BEEF-vdW gives tetragonal HfCoSi (#129) a mean density of states in a window of roughly ±0.2 eV centred on EF of 0.739 states/eV per atom.
r²SCAN gives the (110) surface of FeCoNi4 (Pmm2) (6.0 Å film) a mean density of states in a window of roughly ±0.2 eV centred on EF of 0.866 states/eV per atom and a largest local magnetic moment (spin contribution) of 3.190 μB.
HSE06 predicts that orthorhombic ZrPd2Cu (#59) has a mean density of states in a window of roughly ±0.2 eV centred on EF of 0.316 states/eV per atom.
PBEsol gives the (100) surface plane of orthorhombic BaCoSi2 (#59) (film 9.7 angstroms in thickness) a mean density of states in a window of roughly ±0.2 eV centred on EF of 0.813 states/eV per atom.
r²SCAN gives the (010) surface of NbWMo4 (Cmm2) (6.7 Å film) a mean density of states in a window of roughly ±0.2 eV centred on EF of 0.857 states/eV per atom.
vdW-DF3-opt2 gives the (100) surface of In10Sn4Bi (I4/m) (11.2 Å film) (remark: doubtful) a mean density of states in a window of roughly ±0.2 eV centred on EF of 0.370 states/eV per atom.
r2SCAN+SOC predicts that the (0001) surface plane of trigonal YbAl2Ge2 (#164) (film 20.2 angstroms in thickness) (remark: doubtful) has a mean density of states in a window of roughly ±0.2 eV centred on EF of 2.728 states/eV per atom.
HSE12s predicts that a (001) film of ScZrBi (about 8 Å thick (on the ordered crystal's own axes), with Hf for the outermost Sc) has a mean density of states in a window of roughly ±0.2 eV centred on EF of 0.888 states/eV per atom.
PBEsol gives a freestanding sheet of monoclinic PtInF6 (#12) (1-layer-thick film) (remark: doubtful: the average over energy may be far from the value at the Fermi level itself, and can even change the other way) a mean density of states in a window of roughly ±0.2 eV centred on EF of 0.642 states/eV per atom.
r²SCAN predicts that the (001) surface plane of tetragonal ScFe4P2 (#136) (film 5.3 angstroms in thickness) has a mean density of states in a window of roughly ±0.2 eV centred on EF of 0.431 states/eV per atom, a spin polarization near the Fermi level of -33.60 % and a largest local magnetic moment (spin contribution) of 2.800 μB.
HSE06 gives a thin film exposing the (100) face of SrPtAuSn2 (approximately 9 Å thick, indexed in the ordered unit cell, with Pb on the outermost Sn sites) (remark: doubtful) a mean density of states in a window of roughly ±0.2 eV centred on EF of 0.404 states/eV per atom.
r²SCAN gives the (010) surface of CaPdNiAl5 (Imm2) (10.9 Å film) a mean density of states in a window of roughly ±0.2 eV centred on EF of 0.438 states/eV per atom.